First-principles data

compound, space group, measured, theory, HSE06 independent-particle birefringence in the long-wavelength limit, HSE06 independent-particle refractive index in the long-wavelength limit
Sr₃Fe₂TeO₉, "P3̄m1, trigonal", -, "HSE06 with independent particles, at long wavelengths", 0.011, 2.00
Cs₂AgF₄, "Cmce, orthorhombic", -, "HSE06 with independent particles, at long wavelengths", 0.044, 1.66
Ba2Ca2Zn3As3F5, P4/nmm, -, "HSE06 with independent particles, at long wavelengths", 0.052, 2.63
Mg₂HgCdS₄, "I4̄2m, tetragonal", -, "HSE06 with independent particles, at long wavelengths", 0.002, 2.17
MoO3, Pmc21, MoO3 (Pnma): refractive index = 2.3, "HSE06 with independent particles, at long wavelengths", 0.259, 2.26
BiRuF6, R-3, -, "HSE06 with independent particles, at long wavelengths", 0.017, 1.70
Pb₂FeOsO₆, "I4mm, tetragonal", -, "HSE06 with independent particles, at long wavelengths", 0.014, 2.52
La2CuFeO6, R-3, -, "HSE06 with independent particles, at long wavelengths", 0.072, 2.59